DFT results

According to r²SCAN+rVV10, Sn3S2Cl2 (R-3m) has a density of 4.41 g/cm³, an energy above competing phases of 111 meV/atom and a cohesive energy of 3.45 eV/atom. According to r²SCAN, Th2La (P-3m1) has a density of 9.97 g/cm³, an energy above competing phases of 13 meV/atom, a cohesive energy of 5.26 eV/atom and a states at Fermi level of 1.32 per eV per atom. At the r²SCAN+rVV10 level, Au2S3O12 (P-42c) shows a density of 3.31 g/cm³ and a cohesive energy of 3.91 eV/atom. According to r²SCAN+D4, ZrNCl (P4/nmm) has a density of 4.53 g/cm³ and an energy above competing phases of 201 meV/atom. According to r²SCAN, Al2BP3O12 (I-4) has a density of 2.46 g/cm³, an energy above competing phases of 33 meV/atom and a cohesive energy of 5.90 eV/atom. At the r²SCAN level, SnNaP (R3m) shows a density of 3.68 g/cm³ and an energy above competing phases of 25 meV/atom. According to r²SCAN, ScP3 (Im-3) has a density of 2.65 g/cm³, a cohesive energy of 4.10 eV/atom and a states at Fermi level of 0.486 per eV per atom. According to r²SCAN+rVV10, PtBr2F2 (Cmmm) has a density of 6.96 g/cm³, an energy above competing phases of -59 meV/atom and a cohesive energy of 3.12 eV/atom.